Computed values

[DFT-PBEsol] ZnPt2Ni [#123]: volume = 13.3 Å³ per atom
[PBEsol+D3(BJ)] ordered ZnS0.5Te0.5 [#122]: theoretical band gap = 1.31 eV; vs experiment: ZnS0.5Te0.5 (alloy): band gap 2.36 eV